wolframite-type indium vanadate, neutral point defect v_{In}, In-rich / r2SCAN+rVV10 / ΔE_f: 7.12 eV
orthorhombic copper zinc silicon selenide / DFT (r2SCAN) / density ρ: 5.28 g/cm³ / energy relative to the most stable decomposition products: 2 meV/atom / atomisation energy per atom: 3.50 eV atom⁻¹; vs experiment: density = 5.242 g/cm³ (wurtz-stannite, 300 K, X-ray)
tetragonal HgCd2Te3 in I-4m2 / r2SCAN+rVV10 / density ρ: 6.46 g/cm³ / atomisation energy per atom: 2.21 eV atom⁻¹
monoclinic ZnInGeAs3 in Cm / the study of doping limits (r2SCAN+rVV10, against HSE06's band edges) / n-type Fermi-level pinning position below the conduction band edge: -0.25 eV / p-type doping limit relative to the valence band maximum: -0.25 eV
tetragonal Ta2SiAs3 in P-4m2, (001) slab / RPBE / adsorption energy of atomic hydrogen at the GGA-RPBE level: 0.211 eV / E_ads of CO (RPBE): -0.41 eV / RPBE-calculated ΔE_ads(H) − ΔE_ads(CO): 0.62 eV
Zr2BS in P63/mmc / DFT (r2SCAN) / ΔE_f: -1.38 eV atom⁻¹
rhombohedral ScTaN2 in R-3m / DFT (r2SCAN) / compression modulus: 280 GPa
monoclinic Cu2CdSnSeS3 in Cm / DFT (r2SCAN) / modulus of rigidity (G): 25 GPa / E-modulus: 66 GPa
monoclinic ordered Mg0.5Cd0.5Te0.75Se0.25 in Cm / r2SCAN+rVV10 / ΔE_f: -0.85 eV atom⁻¹
rhombohedral BiGaO3 in R3c / hybrid DFT (HSE06) / volume: 12.2 A^3/atom
monoclinic Pd6Au3Pb in P21/m / DFT (r2SCAN) / volume: 16.5 A^3/atom
triclinic Li2C2N8·2H2O in P-1 / DD-r2SCANH / E_g^dir − E_g (DD-r2SCANH): 0.23 eV
cubic ordered Ta0.25Nb0.75 in Fm-3m, (331) slab / DFT (r2SCAN) / specific surface energy: 2.48 J/m2
hexagonal La3CdAlS7 in P63, (11-21) slab / DFT (r2SCAN) / specific surface energy: 0.71 J/m2
tetragonal NbCuAl2 in P4/mmm / DFT (r2SCAN) / ΔE_f: -0.39 eV atom⁻¹
trigonal ordered Mg0.2Cd0.8O in P3m1 / hybrid DFT (HSE06) / calculated E_g: 1.01 eV